Simulation summary

AlInP2(100) [P-4m2] [zincblende (110)] on an AlInAs2(112) [P-4m2] [zincblende (110)] substrate, lattice match 3 by DFT-HSE06 (remark: not checked against measurements) → valence offset (film less substrate) -0.53 eV, conduction offset (film less substrate) 0.24 eV
GaP(110) [F-43m] on a PrScO3(100) [Pnma] substrate by r²SCAN+rVV10 with HSE06 band edges (remark: 4f levels left out) → valence offset (film less substrate) 2.70 eV, conduction offset (film less substrate) -1.15 eV